We ran DFT-PBEsol on trigonal HfWN₂ (space group #156) (remark: doubtful) and found that its enthalpy of formation is -0.77 eV per atom.
When tetragonal NaKCl₂ (space group #123) is calculated with SevenNet-0 (machine-learned potential), the enthalpy of formation is -1.91 eV per atom.